Q: What does r2SCAN give for BaPdGe$_{2}$ in R-3m?
A: The density of states within about 0.2 eV of the Fermi level is 0.340 states/eV per atom, the mean Fermi velocity is 5.792 10⁵ m/s, the Drude plasma energy (mean over directions) is 3.956 eV, the Drude plasma energy (in the basal plane) is 4.423 eV, the Drude plasma energy (along c) is 2.796 eV and the resistivity times mean free path, ρλ (mean over directions) is 21.30 10⁻¹⁶ Ω m².

Task: estimate the r2SCAN result for MgN$_{6}$ in Fddd (remark: doubtful: two programs disagree under PBEsol).
Answer: volume 17.2 Å³/atom

Task: estimate the r2SCAN result for Ti$_{2}$MoZr$_{6}$N$_{3}$ in C2/m.
Answer: volume 16.9 Å³/atom

Task: estimate the r2SCAN result for PdPt$_{5}$Ag$_{2}$ in P2/m.
Answer: density 17.28 g/cm³, mean distance to the nearest neighbour 2.766 Å, lattice constant a 4.792 Å, lattice constant b 2.771 Å, lattice constant c 9.532 Å and β of the conventional cell 99.78 °

Task: estimate the HSE12s result for H4K4SSe2Te in Cm.
Answer: bulk modulus 12 GPa

Q: What does HSE06 give for AgSnSb in F-43m?
A: The energy of formation is 0.09 eV/atom.

Task: estimate the revTPSS result for Pd$_{3}$Te$_{2}$ in R32.
Answer: energy of formation -0.33 eV/atom

Task: estimate the r2SCAN result for Mo$_{6}$B$_{3}$C in Amm2.
Answer: calculated band gap 0.00 eV

Q: What does r2SCAN give for Be$_{4}$Se$_{3}$O in P-43m (+1% uniaxial strain parallel to [110])?
A: The calculated band gap is 2.01 eV.

Task: estimate the PET-OMAD-S (machine-learned potential) result for Al$_{3}$PAs$_{2}$ in P3m1.
Answer: volume 22.0 Å³/atom

Q: What does r2SCAN give for Mo2Si2C in P63/mmc (on the lattice of Mo2Ga2C)?
A: The density of states within about 0.2 eV of the Fermi level is 0.632 states/eV per atom.

Q: What does r2SCAN give for SrCaAuAs in F-43m?
A: The calculated smallest direct gap is 0.876 eV.

Q: What does HISS give for MgHfNi$_{2}$ in Immm?
A: The density of states within about 0.4 eV of the Fermi level is 0.480 states/eV per atom.

Task: estimate the PBEsol result for NaRb2TlF6 in R-3.
Answer: mean electronic relative permittivity 2.308, long-wavelength refractive index (mean over directions) 1.519 and birefringence (extraordinary less ordinary index) -0.004

Task: estimate the WC result for FeBe$_{3}$ in P4/mmm (-1.6% uniaxial strain parallel to [110]) (remark: not the ground state).
Answer: density of states within about 0.4 eV of the Fermi level 0.507 states/eV per atom and largest spin moment on one atom 0.960 μB

Q: What does r2SCAN give for W5Ag in Cmmm (-1% biaxial strain in the (001) plane)?
A: The density of states within about 0.2 eV of the Fermi level is 0.740 states/eV per atom, the energy relative to the unstrained cell is 4.828 meV/atom and the mean in-plane stress, positive in tension is -4.970 GPa.

Task: estimate the r²SCAN+rVV10 result for Cs$_{3}$RbNi$_{2}$O$_{4}$ in Amm2.
Answer: calculated band gap 1.88 eV

Q: What does PBEsol give for Ti$_{3}$VRu$_{4}$ in Im-3m?
A: The shear modulus (Hill average) is 113.2 GPa, the Young's modulus (Hill average) is 294.1 GPa, the highest zone-centre vibration of the computed cell is 304.8 cm⁻¹, the energy of mixing from VRu and TiRu in the Pm-3m structure is 2.235 meV/atom, the Poisson's ratio (Hill average) is 0.299 and the longitudinal speed of sound in a polycrystal is 6.634 km/s.

Task: estimate the PBEsol result for CdZr$_{2}$N in R3m.
Answer: bulk modulus 128 GPa

Q: What does optB86b-vdW give for Lu$_{3}$ScS$_{3}$O$_{4}$ in Amm2 (remark: doubtful: it includes the strain energy of another functional's geometry)?
A: The energy of formation is -3.03 eV/atom.

Q: What does r2SCAN give for La$_{3}$YIn$_{2}$Se$_{3}$S$_{3}$ in Cm?
A: The energy of formation is -1.76 eV/atom.

Q: What does r2SCAN give for Mg$_{3}$Hf$_{2}$ZrO$_{9}$ in Cmmm?
A: The calculated band gap is 1.59 eV.

Task: estimate the PBEsol+D3(BJ) result for Ag2MgSiO4 in C2/m.
Answer: volume 11.0 Å³/atom

Q: What does r2SCAN give for ScInWO$_{6}$ in P-31c?
A: The lowest optical phonon at the zone centre (negative if imaginary) is 86.44 cm⁻¹.